First-principles data

MgO, boron-sodium pair (B_Mg–Na_Mg), net charge 0 e; r2SCAN (remark: such values missed their lab check, which had only other elements); average change in magnesium 2p binding energy from its perfect-crystal value for 2 atoms 2.5 Å from the defect center (initial-state approximation) 0.41 eV; initial-state Mg 2p core-level shift ΔEB with respect to the perfect crystal for the atom at 3.8 Å from the defect centre -0.05 eV; initial-state Mg 2p core-level shift ΔEB with respect to the perfect crystal for the atom at 4.1 Å from the defect centre 0.02 eV; initial-state Mg 2p core-level shift ΔEB with respect to the perfect crystal for the atom at 4.5 Å from the defect centre 0.46 eV